Q: What does DFT (PBEsol) give for Fe5Mn3 (R32) (remark: doubtful: the cell isn't fully relaxed)?
A: The formation energy is 0.09 eV/atom.

Task: estimate the DFT (LDA) result for Ir2As2TeSe (P21) (remark: doubtful: it includes the strain energy of another functional's geometry).
Answer: formation energy -0.47 eV/atom

Task: estimate the vdW-DF-C09 result for Mo2CuAl9 (P312) (remark: doubtful: it includes the strain energy of another functional's geometry).
Answer: formation energy -0.15 eV/atom

Task: estimate the DFT (r2SCAN) result for ZrTiTa4Mo6 (C2/m).
Answer: formation energy -0.10 eV/atom

Task: estimate the hybrid DFT (HSE06) result for GaRhSr2N (P4/mmm) (remark: doubtful: it includes the strain energy of another functional's geometry).
Answer: formation energy -0.41 eV/atom

Q: What does DFT (LDA) give for Ga2Co2Ge (P-3m1)?
A: The formation energy is -0.37 eV/atom.

Q: What does DFT (PBEsol) give for LaNaTe2 (R-3m)?
A: The formation energy is -1.36 eV/atom.

Q: What does DFT (LDA) give for ZnHgSSe (R3m)?
A: The formation energy is -0.47 eV/atom.

Q: What does r2SCAN+SOC give for BaAu3Ga (I4mm)?
A: The formation energy is -0.61 eV/atom.

Task: estimate the PET-OMat-S+D3(BJ) (machine-learned potential) result for BaSrSeTe (R3m).
Answer: formation energy -1.92 eV/atom

Task: estimate the hybrid DFT (HSE06) result for AlGa2BSb4 (P3m1).
Answer: formation energy 0.04 eV/atom

Task: estimate the DFT (LDA) result for ZrTe2Cl2 (C2/m) (remark: doubtful: it includes the strain energy of another functional's geometry).
Answer: formation energy -1.27 eV/atom

Task: estimate the WC result for Zr4C3P (Pm-3m).
Answer: formation energy -0.92 eV/atom

Q: What does PET-OMat-S (machine-learned potential) give for Cs2BaMnBr6 (P-3m1)?
A: The formation energy is -1.75 eV/atom.

Task: estimate the DFT (PBEsol) result for CuWTi (P4/nmm).
Answer: formation energy -0.14 eV/atom

Q: What does DFT (PBEsol) give for Sc2AsSe (P4/mmm)?
A: The formation energy is -1.60 eV/atom.